Formula & System & Theory & Remark & Smallest bond length d(O–Ti) [Å] & Longest O–Ti bond length [Å] & r(O_surf–Mo_ads) [Å] \\
\hline
hydroxylated anatase TiO$_2$(001) at a terminal OH coverage of 4.7 nm⁻² & surface O atom (bonded to 2 Ti, and to Mo of the adsorbate; 1.1 Å below the adsorbate-free surface's top heavy atom) beside the adsorbed product of the step O-H* + MoO2Cl2 → O-MoO2Cl* + HCl, adsorbed at an areal density of 0.78/nm² & r2SCAN+rVV10 & the real surface's full reconstruction is left out; the product may have lower forms & 2.12 & 2.35 & 1.85 \\